DFT results

At the r2SCAN-D4//ωB97X-D3(BJ) level, dissociative electron attachment to gas-phase (CuH)2 yielding CuH⁻ and CuH (remark: not checked against measurements) shows a thermochemical threshold Eth(0 K) of 0.88 eV.

At the BEEF-vdW on rev-vdW-DF2 geometries level, an ordered monolayer of the carboxylic acid C13H26O2 (R-COOH → RCOO* + H*, R = dodecyl, H* on a surface anion) on ZrO2(-111) (monoclinic, clean surface) (areal density 4.51 nm⁻², 2-molecule supercell) (remark: not checked against measurements) shows an energy of reaction per attached molecule starting from the unfunctionalised substrate and the gas (negative if downhill) of -2.13 eV.